The (100) surface of Ni5Rh4 (I4/mmm) was studied in DFT-LDA, where its specific surface energy equals 2.8 J/m².
Within DFT (r2SCAN), ErFe2Al (P6_3/mmc) (remark: 4f moments left out) is found to have a net magnetic moment μ of 0.0 Bohr magnetons per atom.
Within hybrid DFT (HSE06), SnGe2O6 (P42/mnm) is found to have a ΔHf of -1.7 eV atom⁻¹.
Within DFT (r2SCAN), Y3Co3Ga8 (Immm) is found to have a volume of 17 A^3/atom.
The (221) surface of K2SeS2 (Cmc21) was studied in r²SCAN+rVV10, where its specific surface energy equals 0.3 J/m².
Hf2NbIn (Cmcm) (spin-orbit: if heavy) was studied in the Boltzmann equation for a metal (r²SCAN, scaled by Ziman's formula, with PBEsol's spin-orbit correction), where its electrical resistivity due to phonon scattering at 77 K in the Ziman approximation, using r2SCAN with any correction for spin-orbit interaction equals 16.53 micro-ohm cm.
delafossite LuAgO2 was studied in DFT (r2SCAN), where its bulk modulus K equals 123 GPa.
Within r²SCANh, Ba4Ta2O9 (P-6) is found to have a ΔHf of -3.2 eV atom⁻¹.
Within DFT (PBEsol), Sr4Rh3C5 (C2/m) is found to have a net magnetic moment μ of 0.0 Bohr magnetons per atom.
Within r²SCANh, Bi2Sc4O9 (P1) is found to have a computed band gap Eg of 3.6 eV.
Within DFT (r2SCAN), Ba3OTe2 (Pnma) is found to have an elastic shear modulus of 17 GPa and a Young's modulus (Y) of 43 GPa.
PbZrO4 (P2/c) was studied in HSEsol, where its computed Eg^dir equals 3.76 eV, its crystallographic density Dx equals 7.90 g/cm^3 and its energy relative to competing phases equals 41 meV/atom.
Ba4LaO(BO3)3 (Cm) was studied in DFT (r2SCAN), where its volume equals 17 A^3/atom.
MgCoF6 (R-3) was studied in HSEsol, where its maximum magnetic moment on an individual atom equals 3.52 μ_B, its saturation magnetisation μ_0M_s equals 0.00 T and its min(E_non-FM) − EFM equals -2 meV per magnetic atom.
Within r²SCAN's bands fitted to HSE06's (with spin-orbit coupling), LiVO3 (R-3) (temperature: 900, bands: hse06, carriers: electrons, doping: 19) is found to have an energy gap Eg of the band structure used, at the HSE06+SOC level of 4.08 eV.
Within r²SCAN+rVV10, SnGeTe2 (Pm) is found to have a crystallographic density Dx of 6.15 g/cm^3, an energy relative to competing phases of 34 meV/atom and a cohesive energy of 3.28 eV atom⁻¹.